{"compound": "SnSe (010) (Cmcm) deposited on ZnTe (110) (F-43m), coincidence cell 2", "method": "r²SCAN+rVV10", "work of separation [J/m²]": 0.297, "shortest distance across [Å]": 3.27, "interface dipole [eV]": -0.257}
{"compound": "Nb3Pt (110) (Pm-3n) deposited on KBiS2 (10-14) (R-3m)", "method": "r²SCAN+rVV10", "remark": "this method failed a lab check: work of separation", "work of separation [J/m²]": 2.88}
{"compound": "BaMg2Bi2 (0001) (P-3m1) deposited on BaSnO3 (100) (Pm-3m)", "method": "r²SCAN+rVV10", "work of separation [J/m²]": 1.99, "shortest distance across [Å]": 2.02, "interface dipole [eV]": 0.00311}
{"compound": "I-42d CuBS2(101) on I-42d CuInSe2(101), fit 2", "method": "r²SCAN+rVV10", "work of separation [J/m²]": 0.829, "shortest distance across [Å]": 2.25, "interface dipole [eV]": -0.144}
{"compound": "Ag (111) (Fm-3m) deposited on Sm2O2S (0001) (P-3m1)", "method": "r²SCAN+rVV10", "remark": "this method failed a lab check: work of separation", "work of separation [J/m²]": 0.776}
{"compound": "Pm-3m YPt3(100) on Pnma SrZrO3(010)", "method": "r²SCAN+rVV10", "remark": "this method failed a lab check: work of separation", "work of separation [J/m²]": 2.57}
{"compound": "Nb (110) (Im-3m) deposited on PtCoO2 (01-12) (R-3m)", "method": "r²SCAN+rVV10", "work of separation [J/m²]": 4.01, "shortest distance across [Å]": 1.99, "contact potential [eV]": -0.398}
{"compound": "CaF2 (111) (Fm-3m) deposited on MgPdF6 (0001) (R-3)", "method": "r²SCAN+rVV10", "work of separation [J/m²]": 0.433, "shortest distance across [Å]": 1.98, "interface dipole [eV]": -1.98}